Relaxed structures from a DFT study of interstitial Pt in InAl7N8 (Cm)

They can include metastable forms and reference structures, such as a clean host or a free molecule. Learned potentials proposed many of the starting structures, and made any amorphous part.

A periodic cell (Al56In8N64Pt, charge +2), relaxed in r2SCAN:
129
Lattice="-10.1702 -6.3149 -0.003 10.1702 -6.3149 0.003 0.0301 -6.3149 10.9582" pbc="T T T"
In 0.036 -12.598 0.014
In -5.053 -9.47 -0.002
N -2.858 -9.472 0.011
In 5.035 -9.472 0.03
N -8.02 -6.313 -0.003
Al -5.084 -6.325 0.016
N -3.166 -6.294 0.006
In 0.018 -6.343 0.014
N 2.143 -6.272 0.043
Al 5.072 -6.307 0.025
N 6.994 -6.337 0.009
N -3.002 -3.155 0.003
Al -0.018 -3.153 0.035
N 1.943 -3.146 0.025
Al -0.888 -9.486 0.134
N 2.332 -9.454 0.588
Al -7.61 -7.904 0.946
Al -2.651 -11.168 1.031
Al 7.634 -7.91 0.953
N -5.715 -7.788 1.011
Al -2.647 -7.779 1.034
N 4.49 -7.735 1.048
N -5.652 -4.9 1.041
N 4.456 -4.834 1.017
Al -2.54 -4.715 0.953
Al 2.56 -4.69 0.967
N -0.657 -4.627 0.998
N -0.654 -1.679 0.997
Al 2.675 -11.202 1.083
N -0.792 -11.022 1.086
N -0.794 -7.932 1.098
Al 2.641 -7.713 1.151
Al 10.154 -7.905 2.745
Al -0.02 -4.718 2.746
N -3.225 -11.074 2.81
N 1.884 -11.057 2.798
Al -0.03 -11.035 2.775
N -8.261 -7.905 2.752
Al -5.125 -7.872 2.782
N -3.228 -7.864 2.813
Al -0.037 -7.897 2.793
N 1.869 -7.868 2.844
Al 5.113 -7.872 2.79
N 7.011 -7.872 2.773
Al -5.057 -4.758 2.787
N -3.159 -4.753 2.773
Al 5.047 -4.751 2.787
N 1.906 -4.712 2.764
N -0.728 -9.472 3.533
N -5.814 -6.308 3.539
N 4.356 -6.318 3.532
N -0.704 -3.152 3.507
Al -7.591 -9.468 3.635
Al -2.492 -12.633 3.666
N -0.579 -12.631 3.665
Al 2.473 -12.639 3.671
N -5.68 -9.468 3.678
Al -2.616 -9.468 3.671
Al 2.585 -9.468 3.656
N 4.51 -9.472 3.659
Al 7.584 -9.471 3.655
Al -2.497 -6.303 3.675
N -0.589 -6.299 3.679
Al 2.469 -6.3 3.676
N -2.962 -12.617 5.487
Al -0.029 -12.615 5.494
N 1.921 -12.627 5.509
N -8.049 -9.493 5.473
Al -5.092 -9.474 5.517
N -3.149 -9.467 5.521
In 0.027 -9.467 5.479
N 2.133 -9.491 5.488
Al 5.063 -9.48 5.511
N 7.017 -9.476 5.503
N 1.919 -6.362 5.479
In -5.066 -6.324 5.484
N -2.962 -6.32 5.499
Al -0.026 -6.32 5.511
In 5.108 -6.321 5.474
In 0.002 -3.167 5.455
Al 2.546 -14.192 6.327
Al -7.609 -11.142 6.298
Al -2.549 -14.203 6.4
N -0.674 -14.09 6.438
Al 2.559 -11.052 6.442
Al 7.639 -11.053 6.425
Al -2.5 -11.046 6.427
Al -2.501 -7.891 6.435
Al 2.557 -7.918 6.43
N -0.629 -11.161 6.495
N -5.743 -10.937 6.5
N 4.435 -10.948 6.496
N -5.764 -8.018 6.517
N 4.435 -8.01 6.488
N -0.631 -7.779 6.503
N -0.655 -4.846 6.486
N -8.217 -11.172 8.09
N -3.171 -14.204 8.22
N 1.883 -14.239 8.203
Al -0.084 -14.12 8.155
Al -4.979 -11.088 8.208
N -3.109 -11.041 8.231
Al 0.01 -11.05 8.241
Al 5.085 -11.046 8.228
N 7.004 -11.04 8.24
Al -5.001 -7.883 8.224
N -3.12 -7.893 8.239
Al 0.02 -7.876 8.245
N 1.939 -7.898 8.245
Al 5.082 -7.912 8.221
Al 0.029 -4.776 8.2
N 1.932 -11.089 8.256
Al -7.335 -9.603 8.466
Al -2.568 -15.771 9.045
N -0.684 -12.611 9.011
N -5.615 -9.494 8.956
N 4.423 -9.479 9.011
N -0.66 -6.295 9.016
N -0.608 -15.75 9.08
Al -7.535 -12.658 9.111
N -5.621 -12.634 9.132
Al -2.565 -12.62 9.131
N 4.528 -12.646 9.141
Al 7.621 -12.625 9.136
Al -2.47 -9.467 9.142
N -0.549 -9.464 9.149
Al 2.515 -9.482 9.138
Al 2.623 -12.621 9.163
Pt 1.303 -15.363 10.109

A periodic cell (Al56In8N64Pt), relaxed in r2SCAN with forces of up to 0.15 eV/Å left:
129
Lattice="-10.1702 -6.3149 -0.003 10.1702 -6.3149 0.003 0.0301 -6.3149 10.9582" pbc="T T T"
N -2.952 -9.476 0.026
Al 0.014 -9.466 0.041
N 1.954 -9.461 0.012
In -10.152 -6.315 -0.004
Al -5.083 -6.315 0.033
In 0.029 -6.312 0.025
Al 5.082 -6.315 0.037
N 7.039 -6.315 0.034
N -2.95 -3.153 0.025
Al 0.013 -3.158 0.046
N 1.953 -3.172 0.01
N -3.134 -6.315 0.053
Al 2.592 -11.044 0.905
Al -7.581 -7.907 0.901
Al 2.563 -7.89 0.948
Al 2.562 -4.741 0.948
Al -2.51 -11.047 0.961
N -0.638 -10.913 0.969
N -0.623 -8.008 1.025
Al -2.498 -7.901 0.959
Al 7.662 -7.896 0.965
N -5.705 -7.79 0.992
N 4.436 -7.776 1.009
N 4.434 -4.855 1.01
N -5.703 -4.841 0.991
Al -2.499 -4.728 0.96
N -0.624 -4.617 1.029
N -0.635 -1.71 0.981
Al 0.016 -11.011 2.699
N 1.992 -11.034 2.697
N -8.183 -7.926 2.692
Al -5.004 -7.905 2.717
Al 5.071 -7.89 2.747
Al -5.006 -4.729 2.718
Al 5.068 -4.74 2.748
Al 0.027 -1.596 2.712
N -3.21 -11.045 2.756
N -3.112 -7.89 2.755
Al 0.015 -7.91 2.775
N 1.934 -7.912 2.762
N 6.964 -7.896 2.759
N -3.111 -4.737 2.758
Al 0.015 -4.71 2.778
N 1.934 -4.721 2.763
N -0.765 -12.621 3.291
N -5.583 -6.318 3.446
Al 2.757 -12.653 3.496
N -0.681 -9.476 3.528
N 4.408 -6.316 3.529
N -0.672 -3.134 3.536
Al -2.569 -12.627 3.572
Al -7.557 -9.463 3.634
Al -2.564 -9.477 3.646
Al 2.617 -9.487 3.637
Al 7.609 -9.464 3.65
N -5.644 -9.463 3.651
N 4.53 -9.483 3.653
Al -2.469 -6.315 3.659
N -0.543 -6.311 3.667
Al 2.503 -6.317 3.651
Pt 0.711 -12.494 4.712
In 0.044 -15.67 5.497
In -5.062 -12.629 5.477
N -2.862 -12.635 5.55
N 2.556 -12.627 5.504
In 5.089 -12.626 5.486
In 0.048 -9.621 5.487
N -8.007 -9.455 5.48
Al -5.092 -9.452 5.49
N 2.173 -9.48 5.483
Al 5.078 -9.491 5.493
N 6.998 -9.525 5.478
N -3.173 -9.427 5.475
N -2.933 -6.319 5.486
Al 0.012 -6.322 5.515
N 1.98 -6.313 5.503
Al -1.008 -12.644 6.044
Al 7.681 -11.074 6.43
Al -7.597 -11.043 6.42
Al 2.674 -11.032 6.45
Al -2.485 -7.879 6.424
Al 2.575 -7.898 6.423
Al 2.67 -14.223 6.451
N -5.689 -10.933 6.49
N 4.541 -10.903 6.531
N -5.634 -8.036 6.525
N 4.485 -8.008 6.494
N -0.598 -7.827 6.461
N -0.603 -4.822 6.467
Al -2.741 -14.391 6.553
Al -2.739 -10.878 6.552
N -0.91 -14.299 6.739
N -0.918 -10.978 6.75
N 1.915 -14.187 8.223
N -8.226 -11.061 8.227
N 1.917 -11.073 8.223
Al -5.024 -7.914 8.248
Al 0.024 -7.888 8.218
N 1.946 -7.885 8.23
Al 0.023 -4.75 8.222
N -3.249 -14.244 8.344
Al 0.005 -14.224 8.32
Al -5.138 -11.027 8.277
N -3.252 -11.018 8.345
Al 0.006 -11.042 8.322
Al 5.146 -11.03 8.254
N 7.059 -11.031 8.258
N -3.112 -7.917 8.252
Al 5.034 -7.918 8.281
N -0.702 -12.633 9.033
N 4.382 -9.497 9.015
N -5.789 -9.447 9.01
N -0.653 -6.319 8.988
Al 2.505 -15.774 9.125
Al -7.575 -12.631 9.121
Al 2.626 -12.63 9.115
N 4.555 -12.63 9.142
Al 7.635 -12.632 9.14
Al 2.505 -9.487 9.124
Al -2.449 -15.799 9.17
N -0.531 -15.812 9.19
N -5.669 -12.63 9.153
Al -2.606 -12.63 9.17
Al -2.449 -9.464 9.168
N -0.531 -9.451 9.193
N -8.007 -12.632 10.944
N 2.166 -12.631 10.949
In -5.023 -9.458 10.946
In 5.146 -9.487 10.95

A periodic cell (Al56In8N64Pt, charge +3, atomic moments summing to 0.9 μB), relaxed in r2SCAN:
129
Lattice="-10.1702 -6.3149 -0.003 10.1702 -6.3149 0.003 0.0301 -6.3149 10.9582" pbc="T T T"
N -2.926 -9.493 0.008
Al 0 -9.497 0.036
N 1.971 -9.483 0.035
N -8.004 -6.309 0.028
Al -5.116 -6.344 0.005
N 2.166 -6.326 0.015
Al 5.135 -6.334 0.011
N 7.073 -6.337 0.025
N 2.187 -3.18 0.156
Al -2.51 -7.931 0.949
Al -2.783 -4.841 0.897
N -0.888 -4.768 0.946
Al 2.79 -4.824 0.924
Al -2.51 -11.056 0.965
N -0.622 -10.981 1.018
Al 2.596 -11.04 0.974
N -0.633 -8.019 1.011
Al 2.574 -7.904 0.963
Al -7.498 -7.832 0.982
N -5.666 -7.769 1.044
N 4.472 -7.779 1.016
Al 7.561 -7.838 1.017
N 4.612 -4.882 1.001
N -5.634 -4.844 1.025
N -0.647 -1.744 1.057
Pt 0.74 -3.358 1.727
N 2.129 -4.629 2.687
Al -5.051 -11.061 2.772
N -3.145 -11.073 2.776
Al 5.093 -11.067 2.802
Al 0.024 -10.994 2.76
N 1.949 -11.015 2.775
N -8.229 -7.854 2.804
Al -5.053 -7.882 2.777
N -3.167 -7.926 2.757
Al 0.004 -7.928 2.751
N 1.92 -7.893 2.766
Al 5.048 -7.841 2.779
N 6.976 -7.839 2.791
Al -0.918 -4.863 2.801
N -3.034 -4.784 2.811
Al -0.031 -14.037 2.868
N -0.691 -9.467 3.528
N -5.746 -6.31 3.545
N 4.355 -6.284 3.53
N -0.711 -3.127 3.47
Al -2.505 -12.584 3.694
Al 2.539 -12.564 3.707
N -0.586 -12.545 3.72
N -5.588 -9.455 3.69
Al -2.573 -9.501 3.668
N 4.556 -9.465 3.677
Al -7.46 -9.437 3.714
Al 2.607 -9.449 3.675
Al 7.474 -9.389 3.707
N -0.664 -6.4 3.714
Al 2.46 -6.29 3.652
Al -2.586 -6.492 3.767
N -2.966 -12.648 5.496
N 1.956 -12.614 5.529
In 5.064 -12.624 5.543
N -8.035 -9.472 5.485
Al -5.064 -9.476 5.54
N -3.122 -9.483 5.519
In 0.02 -9.478 5.485
N 2.134 -9.468 5.495
N 7.03 -9.474 5.522
N -3.001 -6.328 5.54
Al -0.014 -6.329 5.537
N 1.921 -6.308 5.499
In 5.091 -6.322 5.487
In 0.047 -3.188 5.478
Al 0.01 -12.615 5.56
Al 5.061 -9.464 5.552
Al -2.515 -14.211 6.45
Al -7.609 -11.056 6.434
Al -2.524 -11.076 6.425
Al -2.526 -7.901 6.443
Al 2.549 -7.894 6.449
Al 2.556 -14.211 6.45
N -0.631 -14.116 6.475
N -0.65 -11.166 6.504
Al 7.636 -11.06 6.46
Al 2.558 -11.027 6.471
N -5.74 -10.942 6.481
N 4.434 -10.92 6.529
N -5.746 -8.022 6.494
N 4.425 -8.001 6.51
N -0.654 -7.788 6.497
N -0.657 -4.855 6.487
N -3.161 -14.253 8.241
Al 0.015 -14.211 8.232
Al 5.065 -14.215 8.225
N -8.244 -11.083 8.242
Al -5.11 -11.068 8.215
N -3.203 -11.082 8.219
Al -0.006 -11.093 8.234
N -3.201 -7.892 8.223
Al -0.004 -7.882 8.227
Al 5.089 -7.925 8.243
Al 0.014 -4.762 8.234
N 1.929 -14.192 8.254
N 1.902 -11.064 8.279
Al 5.097 -11.026 8.264
N 7.013 -11.038 8.26
N 1.899 -7.896 8.272
N -0.695 -12.648 9.007
N -5.763 -9.485 8.987
Al -2.603 -9.485 8.961
N -0.675 -9.488 9.049
N 4.378 -9.472 9.032
N -0.682 -6.331 9.012
Al -2.456 -15.8 9.137
N -0.535 -15.802 9.146
Al 2.503 -15.798 9.127
Al -2.583 -12.667 9.109
Al -7.567 -12.643 9.129
N -5.658 -12.646 9.141
Al 2.622 -12.633 9.131
Al 7.604 -12.633 9.124
N 4.539 -12.632 9.152
Al 2.489 -9.481 9.166
Al -0.889 -9.529 10.849
In 5.098 -15.766 10.926
In -10.081 -12.654 10.938
N -3.164 -12.702 10.946
In 0.1 -12.675 10.935
N -2.853 -9.465 10.93
In -5.001 -15.772 10.953

A periodic cell (Al28In4N32Pt, charge +4), relaxed in r2SCAN with forces of up to 0.60 eV/Å left:
65
Lattice="-5.0701 6.3149 5.4776 5.0701 6.3149 -5.4776 -5.1002 6.3149 -5.4806" pbc="T T T"
Al -0.019 11.029 -8.179
N -0.706 9.485 -7.386
Al -2.586 9.468 -7.282
Al -2.469 12.585 -7.267
N -0.56 12.607 -7.251
Al -2.567 15.73 -7.279
N -2.976 6.305 -5.464
N -3.259 9.342 -5.499
N -3.206 15.864 -5.484
In -0.047 9.491 -5.427
N 2.117 9.458 -5.438
N -3.009 12.595 -5.368
N 1.807 6.294 -5.294
Al -0.14 6.309 -5.239
Al -3.425 10.883 -4.58
Al -2.682 14.378 -4.614
Al -2.576 7.877 -4.498
Al 2.501 7.868 -4.45
N -5.517 10.904 -4.509
N -5.713 14.363 -4.457
N -0.708 7.828 -4.403
N -5.804 7.948 -4.429
N -0.395 11.257 -4.368
N -5.777 17.259 -4.429
Pt -1.801 12.475 -3.525
N -3.188 4.684 -2.7
Al -0.002 4.715 -2.683
Al -5.081 7.862 -2.71
N -3.183 7.908 -2.7
Al 0.003 7.877 -2.691
Al -5.315 10.965 -2.664
N -3.222 11.006 -2.674
Al 0.272 10.974 -2.654
N -3.183 14.161 -2.727
Al -5.163 14.285 -2.728
N 1.903 4.73 -2.644
N 1.909 7.843 -2.63
N -0.703 6.294 -2
N -0.421 12.583 -2.028
Al -2.581 6.3 -1.869
N -5.772 9.387 -1.895
Al -2.493 3.147 -1.804
N -0.595 3.106 -1.833
Al -2.449 9.436 -1.807
N -0.534 9.481 -1.799
Al -7.548 12.65 -1.782
N -5.497 12.63 -1.746
Al -3.423 12.602 -1.615
In -0.107 6.416 -0.069
Al -0.114 2.991 -0.03
Al -4.911 6.312 -0.031
N -3.004 6.317 0.017
In -5.04 9.481 0.029
N -2.955 9.465 0.028
Al -0.043 9.528 0.041
In -0.035 12.601 0.017
Al -2.444 4.714 0.925
Al -2.477 7.913 0.96
Al -2.543 11.036 1.026
Al -7.644 11.059 0.98
N -5.775 7.694 1.06
N -5.778 11.09 1.072
N -2.902 4.726 2.771
Al -4.93 7.914 2.793
N -3.057 7.879 2.76

A periodic cell (Al56In8N64Pt, charge +2), relaxed in r2SCAN with forces of up to 0.13 eV/Å left:
129
Lattice="-10.1702 -6.3149 -0.003 10.1702 -6.3149 0.003 0.0301 -6.3149 10.9582" pbc="T T T"
In -5.08 -9.472 0.031
N -2.978 -9.472 0.013
Al -0.026 -9.472 0.032
N 1.931 -9.472 0.016
Al -5.103 -6.321 0.026
N -3.163 -6.304 0.038
Al 5.068 -6.308 0.029
N 7.008 -6.326 0.041
N -2.97 -3.157 0.015
Al -0.028 -3.157 0.049
N 1.926 -3.158 0.039
Al -2.554 -11.056 0.95
Al 2.543 -11.079 0.898
Al -2.554 -7.889 0.95
Al 2.543 -7.866 0.898
N -0.686 -10.943 0.98
N -0.686 -8.001 0.981
Al -7.612 -7.895 0.952
Al 7.63 -7.897 0.962
N -5.737 -7.771 1.021
N 4.416 -7.767 0.973
N -5.755 -4.862 0.97
N 4.433 -4.858 1.024
Al -2.54 -4.732 0.959
Al 2.559 -4.734 0.955
N -0.663 -4.628 1.016
N -0.663 -1.687 1.017
Al -0.073 -11.074 2.712
N 1.823 -11.105 2.678
Al -10.135 -7.907 2.734
Al -0.073 -7.872 2.713
Al 5.051 -7.881 2.708
N 1.823 -7.841 2.678
Al -5.12 -4.75 2.705
Al 0.035 -4.724 2.736
N -3.173 -11.084 2.771
N -8.232 -7.907 2.759
Al -5.091 -7.867 2.763
N -3.173 -7.861 2.771
N 6.974 -7.902 2.782
Al 5.079 -4.763 2.766
N -3.196 -4.728 2.778
N 1.939 -4.723 2.762
Al 2.341 -9.473 3.348
N 4.246 -9.473 3.408
N -0.7 -9.473 3.478
N -5.785 -6.286 3.534
N 4.386 -6.344 3.537
N -0.609 -3.158 3.474
Al 2.497 -12.631 3.628
Al -2.609 -9.472 3.637
Al 7.693 -9.472 3.571
Al 2.497 -6.315 3.627
Al -2.496 -12.648 3.658
N -0.58 -12.647 3.664
Al -7.563 -9.473 3.652
N -5.638 -9.472 3.664
Al -2.495 -6.296 3.658
N -0.579 -6.298 3.664
Al 3.944 -9.473 5.186
In -0.056 -9.472 5.436
N 2.125 -9.473 5.397
N -2.925 -12.626 5.508
Al 0.028 -12.617 5.488
N 1.969 -12.622 5.49
In 5.134 -12.588 5.48
N -8.016 -9.472 5.484
Al -5.08 -9.472 5.507
N -3.116 -9.472 5.502
N 7.672 -9.472 5.495
In 5.133 -6.356 5.481
N -2.924 -6.317 5.508
Al 0.029 -6.326 5.489
N 1.97 -6.323 5.489
In 0.024 -3.158 5.468
Pt 5.921 -9.472 6.162
Al 2.583 -14.219 6.432
Al -7.587 -11.04 6.429
Al -2.511 -11.034 6.443
Al -2.511 -7.909 6.443
Al -2.335 -14.06 6.547
N -0.502 -14.054 6.519
N -0.609 -11.16 6.488
Al 2.412 -11.103 6.49
N -5.7 -10.965 6.478
N 4.343 -10.874 6.511
N 4.343 -8.071 6.512
N -5.7 -7.978 6.478
N -0.608 -7.784 6.488
Al 2.413 -7.842 6.489
N -0.502 -4.892 6.521
Al 7.837 -11.198 6.55
N 1.972 -14.186 8.248
N -8.198 -11.073 8.246
Al -5.059 -11.036 8.228
N -3.143 -11.032 8.246
Al -5.059 -7.908 8.227
N -3.143 -7.913 8.245
Al -5.068 -14.235 8.288
N -3.13 -14.203 8.281
Al 0.073 -14.184 8.268
Al -10.096 -11.075 8.266
Al -0.017 -11.064 8.259
N 1.898 -11.062 8.268
N 7.04 -11.057 8.284
Al 5.102 -11.025 8.291
Al -0.017 -7.88 8.259
N 1.898 -7.883 8.268
N -0.687 -12.633 9.003
N -5.752 -9.472 8.982
N 4.384 -9.472 9.034
N -0.687 -6.311 9.004
N -0.529 -15.787 9.136
Al 2.538 -15.787 9.13
Al -7.547 -12.631 9.134
N -5.631 -12.64 9.127
Al 2.623 -12.628 9.137
N 4.539 -12.619 9.13
Al -2.48 -9.472 9.148
Al -2.442 -15.787 9.163
Al 7.604 -12.656 9.175
Al -2.566 -12.604 9.172
N -0.564 -9.472 9.154
Al 2.494 -9.473 9.165
N -8.024 -12.654 10.94
N 2.146 -12.606 10.943
In -5.049 -9.472 10.945
In 0.039 -12.621 10.956
In 0.039 -6.324 10.957

A periodic cell (Al28In4N32Pt), relaxed in r2SCAN with forces of up to 0.27 eV/Å left:
65
Lattice="-5.0701 6.3149 5.4776 5.0701 6.3149 -5.4776 -5.1002 6.3149 -5.4806" pbc="T T T"
Al -0.037 11.087 -8.266
N -0.602 9.475 -7.555
Al 2.347 9.483 -7.499
Al -2.502 9.476 -7.369
Al -2.497 12.636 -7.309
N -0.586 12.649 -7.326
Al -2.618 15.796 -7.28
In -5.07 6.384 -5.47
N -2.962 6.352 -5.465
N -2.407 9.432 -5.504
In -0.117 9.465 -5.517
N 2.095 9.454 -5.527
In -5.037 12.528 -5.473
N -2.902 12.691 -5.488
Al -5.127 15.782 -5.445
N -3.179 15.815 -5.441
Pt -4.207 9.927 -4.828
Al -2.531 14.247 -4.554
Al 2.288 7.773 -4.451
Al -2.394 7.856 -4.496
Al -2.308 11.215 -4.489
N -5.744 14.27 -4.52
N -5.757 17.278 -4.519
N -0.495 7.723 -4.419
N -6.03 7.889 -4.432
N -6.015 10.962 -4.387
N -0.45 11.236 -4.438
N -3.226 4.791 -2.775
Al -5.124 7.958 -2.789
Al -5.104 14.18 -2.786
N -3.224 14.175 -2.777
Al -0.05 4.727 -2.721
N 1.898 4.741 -2.719
N -3.164 7.914 -2.727
Al -5.117 11.028 -2.708
N -3.105 11.078 -2.673
Al -0.018 7.857 -2.645
N 1.858 7.881 -2.629
Al -0.009 11.089 -2.649
N -0.827 3.138 -1.975
N -0.724 6.281 -1.928
N -5.806 9.476 -1.936
N -0.713 12.67 -1.939
Al -2.606 6.325 -1.828
Al -2.493 9.485 -1.823
N -0.587 9.473 -1.812
N -5.681 12.633 -1.823
Al -7.593 12.658 -1.819
Al -2.595 12.656 -1.805
Al -1.088 3.046 -0.117
Al -5.074 6.381 -0.015
N -3.167 6.36 -0.001
In -5.056 9.479 -0.002
N -2.955 9.469 0.005
Al -5.109 12.583 0.016
N -3.208 12.574 0.001
Al -2.517 7.897 0.931
Al -2.528 11.046 0.933
Al -7.622 11.074 0.925
Al -2.76 4.81 1.008
N -5.732 7.797 0.991
N -5.755 11.152 1.004
Al -5.111 7.898 2.733
N -3.201 4.771 2.845
N -3.173 7.902 2.752

A periodic cell (Al28In4N32Pt, charge +1, atomic moments summing to 0.8 μB), relaxed in r2SCAN with forces of up to 0.25 eV/Å left:
65
Lattice="-5.0701 6.3149 5.4776 5.0701 6.3149 -5.4776 -5.1002 6.3149 -5.4806" pbc="T T T"
Al -0.033 11.083 -8.097
N -0.736 9.504 -7.414
Al -2.612 9.499 -7.293
Al -2.524 12.662 -7.293
N -0.622 12.67 -7.261
Al -2.605 15.829 -7.29
In 0.006 9.396 -5.454
N -3.201 9.549 -5.473
N -2.959 12.658 -5.47
Al -5.107 15.81 -5.455
N -3.197 15.763 -5.474
N -2.871 6.341 -5.396
N 2.49 6.326 -5.428
Al -5.112 9.518 -5.444
N 2.132 9.473 -5.429
In -5.064 12.661 -5.447
Al -1.026 6.329 -4.874
Al -2.494 11.077 -4.571
Al -2.482 14.236 -4.576
N -5.756 10.959 -4.496
N -0.625 11.166 -4.496
N -5.767 14.369 -4.515
Al 2.664 7.973 -4.445
N -5.616 8.056 -4.401
Al -2.776 8.088 -4.392
N -5.593 17.266 -4.405
N -0.933 8.003 -4.204
Al -5.067 11.034 -2.788
N -3.119 11.041 -2.769
Al 0.037 11.056 -2.763
Al -5.079 14.343 -2.819
N -3.104 14.27 -2.773
N 1.906 4.783 -2.71
N 1.906 7.915 -2.705
N -3.231 4.736 -2.578
Al -0.013 4.743 -2.625
Al -5.11 7.948 -2.613
Al -0.016 7.947 -2.619
N -3.24 7.954 -2.577
N -5.795 12.667 -2.094
Al -2.361 12.619 -2.007
N -0.526 12.656 -2.024
N -0.701 6.343 -1.929
N -5.794 9.545 -1.924
Al -7.668 12.655 -1.88
N -0.563 3.145 -1.764
Al -2.469 3.172 -1.784
Al -2.6 6.346 -1.763
Al -2.478 9.519 -1.788
N -0.57 9.548 -1.768
Pt -4.357 12.985 -0.738
In -0.024 0.035 -0.003
Al -5.077 6.347 0.05
In -5.045 9.619 0.023
N -2.94 9.553 0.044
N -3.137 6.348 0.066
Al -2.525 4.766 0.96
N -5.684 7.845 0.98
Al -2.535 7.935 0.956
Al -2.387 11.039 1.029
Al -7.846 10.908 1.084
N -5.987 10.991 1.256
Al -5.037 7.946 2.719
N -3.156 4.753 2.761
N -3.152 7.935 2.763

A periodic cell (Al28In4N32Pt, charge +1, atomic moments summing to 0.8 μB), relaxed in r2SCAN with forces of up to 0.19 eV/Å left:
65
Lattice="-5.0701 6.3149 5.4776 5.0701 6.3149 -5.4776 -5.1002 6.3149 -5.4806" pbc="T T T"
Al -0.079 11.007 -8.227
Al -2.729 12.612 -7.462
N -0.767 9.454 -7.436
N -0.82 12.575 -7.425
Al -2.641 15.746 -7.302
Al -2.644 9.501 -7.233
Al -1.034 12.504 -5.573
N 2.084 9.402 -5.469
In -0.015 9.485 -5.479
N -2.978 12.593 -5.503
N -3.198 15.769 -5.477
In -5.089 18.906 -5.478
Al -0.073 6.284 -5.445
N 1.873 6.316 -5.448
N -3.237 9.406 -5.449
N -0.704 7.769 -4.508
Al -2.569 7.857 -4.547
Al 2.513 7.852 -4.543
N -5.786 7.952 -4.474
Al -2.723 14.24 -4.476
N -5.64 14.326 -4.456
N -5.78 17.221 -4.488
N -5.624 10.848 -4.408
Al -2.768 10.922 -4.446
N -0.901 11.043 -4.44
N -3.223 4.679 -2.773
Al -0.04 4.683 -2.776
N 1.845 4.684 -2.759
Al -0.034 7.898 -2.785
N 1.848 7.899 -2.764
Al -0.057 11.062 -2.767
Al -5.148 7.852 -2.724
N -3.208 7.868 -2.723
Al -5.101 14.194 -2.668
N -3.221 14.202 -2.667
Al -5.114 10.982 -2.645
N -3.235 11.003 -2.641
N -0.616 6.296 -2.071
Al -2.512 6.259 -2.003
N -5.83 9.406 -1.936
N -0.745 12.592 -1.936
N -0.628 3.146 -1.804
Al -2.54 3.151 -1.816
Al -2.506 9.443 -1.823
N -0.598 9.45 -1.839
Al -7.603 12.599 -1.83
N -5.696 12.599 -1.821
Al -2.628 12.601 -1.801
N -2.581 5.892 -0.202
Al -0.041 3.08 0.033
In -0.153 6.256 -0.04
In -5.056 9.384 -0.009
Al -0.007 9.486 -0.015
N -2.938 9.574 -0.006
N -8.06 12.591 -0.005
Pt -4.012 6.782 0.656
Al -7.629 11.007 0.91
Al -2.546 11.115 0.932
Al -2.403 4.53 1.022
N -5.76 11.093 0.97
N -5.905 7.754 1.083
Al -2.334 8.294 1.162
N -3.178 4.707 2.761
Al -5.159 7.855 2.825
N -3.174 7.918 2.85

A periodic cell (Al28In4N32Pt, charge +3, atomic moments summing to 0.8 μB), relaxed in r2SCAN with forces of up to 0.19 eV/Å left:
65
Lattice="-5.0701 6.3149 5.4776 5.0701 6.3149 -5.4776 -5.1002 6.3149 -5.4806" pbc="T T T"
Al 0.224 11.125 -8.104
N -0.73 9.537 -7.468
Al -2.559 15.773 -7.377
N -0.546 12.634 -7.273
Al -2.464 12.652 -7.287
Al -2.754 9.396 -7.12
Al -4.846 15.773 -5.551
In -5.06 6.339 -5.484
Al -0.198 6.464 -5.521
N 1.788 6.457 -5.51
N 2.121 9.48 -5.455
N -2.964 12.626 -5.456
In -5.063 12.651 -5.457
N -2.938 15.731 -5.491
N -2.874 6.323 -5.442
Al -5.14 9.473 -5.374
In 0.028 9.509 -5.439
Al -0.028 12.594 -5.421
N -3.203 9.472 -5.346
Al 2.541 7.899 -4.52
N -5.745 10.982 -4.455
Al -2.545 11.057 -4.474
Al -2.479 14.159 -4.497
N -5.784 14.444 -4.467
Al -2.552 7.913 -4.449
N -0.695 7.857 -4.441
N -5.752 7.98 -4.445
N -0.677 11.16 -4.444
N -5.084 17.214 -4.438
N 1.882 4.752 -2.669
Al -5.059 7.906 -2.72
Al 0.021 7.897 -2.721
N 1.926 7.857 -2.719
N -3.169 11.049 -2.676
Al -5.066 11.057 -2.725
Al -0.009 11.072 -2.705
Al -5.044 14.22 -2.709
N -3.16 14.243 -2.723
N -2.968 4.733 -2.636
Al -0.132 4.735 -2.612
N -3.155 7.92 -2.646
N -5.757 9.484 -2.026
N -0.659 6.357 -1.921
N -0.733 12.608 -1.917
N -5.686 12.66 -1.871
Al -2.451 3.129 -1.778
N -0.543 3.125 -1.76
Al -2.527 6.355 -1.777
Al -2.456 9.503 -1.804
N -0.533 9.477 -1.788
Al -7.585 12.588 -1.82
Al -2.612 12.641 -1.81
In -5.264 9.374 -0.06
N -3.157 6.265 0.031
N -3.034 9.513 0.043
Al -3.514 11.236 0.876
Al -2.517 4.726 0.976
Al -2.68 7.76 0.974
Al -7.633 11.046 0.976
N -5.508 11.192 1.004
N -5.677 7.732 1.066
Pt -1.761 9.854 1.688
N -3.168 4.741 2.772
Al -5.101 7.842 2.816
N -3.205 7.823 2.835
